Simulation summary

formula & symmetry & theory & volume [A^3/atom] \\
\hline
K2NaAsI6 & R3 & r²SCAN+rVV10 & 39.1 \\